[r2SCAN+rVV10] GaS monolayer, free-standing, with one top-side S point vacancy and one Ga atom, where it lands from above (remark: this method missed its lab check): height relative to the layer mid-plane (negative below) = 3.53 Å